Computed values

According to HISS, an O vacancy with 2 N in place of 2 O beside it near the interface of amorphous HfO2 on amorphous In2O3 (1.3 Å into the amorphous In2O3 from interface 1) (remark: one site in one model; shallow levels aren't counted; a nearby site is lower; a lower state of another sort isn't counted) has a stable charge with the Fermi level at the VBM of amorphous In2O3 of 4 e and a stable charge with the Fermi level at the CBM of amorphous In2O3 of 0.00 e.